Simulation summary

NbW2MoS8 (space group P1, no. 1)
functional: GFN1-xTB (tight binding)
density of states within about 0.4 eV of the Fermi level: 0.444 states/eV per atom

CoNi7 (space group P-6m2, no. 187), neutral cobalt on the nickel site (site 3 of 3), 24-atom cell
functional: r2SCAN+rVV10
density of states within about 0.4 eV of the Fermi level: 1.273 states/eV per atom
spin polarisation near the Fermi level: -78.31 %
net spin moment of the cell: 22.37 μB
largest spin moment on one atom: 2.057 μB

V2Pt2SSe7 (space group Pm), I substituting for Se (site 2 of 7), 1 in 14
functional: BEEF-vdW
density of states within about 0.4 eV of the Fermi level: 0.371 states/eV per atom
spin polarisation near the Fermi level: 54.27 %
net spin moment of the cell: 4.941 μB
largest spin moment on one atom: 1.407 μB

Ta2NbAl9 (space group I4/mmm, no. 139), neutral aluminum on the niobium site, 48-atom cell
functional: r2SCAN
density of states within about 0.4 eV of the Fermi level: 0.241 states/eV per atom

SnW2MoS8 (space group Pmm2, no. 25), iodine replacing sulfur (next to 1 Mo and 2 W), 1 in 16
functional: rev-vdW-DF2
density of states within about 0.4 eV of the Fermi level: 0.280 states/eV per atom

NbW3S3Se5 (space group Cm, no. 8), neutral selenium monovacancy (site 5 of 5), 24-atom cell
functional: rMS-RPBEl
density of states within about 0.4 eV of the Fermi level: 0.192 states/eV per atom

YZr3N4 (space group Cmmm), neutral N vacancy (next to 1 Y and 5 Zr), 32-atom cell
functional: HSE06
density of states within about 0.4 eV of the Fermi level: 0.236 states/eV per atom

Ca2Au3Ga4Al (space group P-4m2, no. 115), neutral gallium monovacancy (site 1 of 3), 30-atom cell
functional: r2SCAN
density of states within about 0.4 eV of the Fermi level: 0.397 states/eV per atom